Calculated properties

the reaction CH2CC* → CHCC* + H* on Ru(10-11) was studied in rev-vdW-DF2 (remark: not checked against measurements), where its ΔE of reaction with adsorbates at infinite separation equals -0.24 eV.